Calculated properties

| Formula | Space group | System | experiment | Functional | Remark | Formation enthalpy [eV per atom] |
|---|---|---|---|---|---|---|
| hexagonal MnCsF<sub>3</sub> | P6<sub>3</sub>/mmc, No. 194 | - | - | PBE+U | - | -3.01 |
| Mg2HgZnO4 | P4mm | - | - | AM05 | doubtful: it includes the strain energy of another functional's geometry | -1.70 |
| rhombohedral Hf<sub>5</sub>CP<sub>4</sub> | R-3m, No. 166 | - | - | MACE-MPA-0 (machine-learned potential) | - | -1.17 |
| trigonal AlIn<sub>4</sub>BN<sub>6</sub> | P3m1, No. 156 | - | - | DFT-PBEsol | - | -0.10 |
| tetragonal In<sub>3</sub>Hg<sub>2</sub>RhCe | P-4m2, No. 115 | - | - | DFT-PBEsol | - | -0.35 |
| trigonal ZrSiC<sub>2</sub> | P3m1, No. 156 | - | - | LAK | doubtful: it includes the strain energy of another functional's geometry | -0.11 |
| cubic ordered Sn<sub>0.75</sub>Si<sub>0.25</sub>C | P-43m, No. 215 | - | - | PET-OMat-S (machine-learned potential) | - | 0.56 |
| orthorhombic Zr<sub>2</sub>LaKO<sub>6</sub> | Pmm2, No. 25 | - | - | DFT-r2SCAN | - | -3.54 |
| monoclinic Ni<sub>2</sub>PAsSe<sub>6</sub> | Cm, No. 8 | - | - | DFT (LDA) | - | -0.12 |
| tetragonal rutile SnO<sub>2</sub> | - | - | formation enthalpy = -580.7 kJ/mol, or -2.006 eV/atom (tetragonal, 298 K) | PBE+D3 | doubtful: it includes the strain energy of another functional's geometry | -1.73 |
| LiAgH2O2 | Pm | - | - | revPBE | doubtful: it includes the strain energy of another functional's geometry | -0.83 |
| Ga3B3N4P2 | P3m1 | - | - | rSCAN | doubtful: it includes the strain energy of another functional's geometry | 0.17 |
| rhombohedral SnSb<sub>2</sub>O<sub>6</sub> | R3, No. 146 | R3 order with 45% unlike pairs | - | DFT (LDA) | doubtful: it includes the strain energy of another functional's geometry | -1.60 |
| monoclinic Mo<sub>5</sub>TaN<sub>6</sub> | C2/m, No. 12 | - | - | DFT-PBE | doubtful: it includes the strain energy of another functional's geometry | -0.55 |
| orthorhombic Fe<sub>3</sub>B | Pnma, No. 62 | - | - | DFT-r2SCAN | - | -0.16 |
| CuInOS | R3m | - | - | DFT-PBEsol | - | -0.61 |
| tetragonal Ge<sub>2</sub>CO<sub>2</sub> | I-4m2, No. 119 | - | - | PBE+D3 | - | -0.70 |
| hexagonal ordered Ta<sub>0.8</sub>Nb<sub>0.2</sub>C | P-6m2, No. 187 | - | - | DFT-PBE | doubtful: it includes the strain energy of another functional's geometry | -0.23 |
| cubic SnPbS<sub>2</sub> | Fd-3m, No. 227 | - | - | MACE-MPA-0 (machine-learned potential) | - | -0.47 |
| rhombohedral B<sub>2</sub>NP | R3m, No. 160 | - | - | DFT (LDA) | - | -0.49 |
| tetragonal CoMnLa<sub>2</sub>Si<sub>2</sub> | P-4m2, No. 115 | - | - | PW91 | doubtful: it includes the strain energy of another functional's geometry | -0.55 |
| orthorhombic Zn<sub>2</sub>SrSi<sub>2</sub> | Imm2, No. 44 | - | - | DFT-PBE | - | -0.23 |
| monoclinic ordered CoNiSi<sub>0.5</sub>Ge<sub>1.5</sub> | Pm, No. 6 | - | - | SevenNet-l3i5 (machine-learned potential) | - | -0.33 |
| monoclinic PbGe<sub>3</sub> | Cm, No. 8 | - | - | MACE-MPA-0 (machine-learned potential) | - | 0.15 |